{"formula": "orthorhombic K2FeO3", "sg": "Cmcm, orthorhombic", "xc": "r²SCAN+U", "volume per atom [Å³ per atom]": 17.9}
{"formula": "orthorhombic PbLuO2F", "sg": "Pnma, orthorhombic", "xc": "r²SCAN+rVV10", "volume per atom [Å³ per atom]": 16.2}